Computed values

* tetragonal GdRu2Ge2(101) in I4/mmm, top layer Ge, then Ru: DFT (r2SCAN) E_vac − EF 4.69 eV
* A-type La2O3, Cl interstitial: r²SCAN with HSE06 band edges unpaired electron count at charge +2 1, unpaired electron count at charge 0 1, unpaired electron count at charge -1 0.00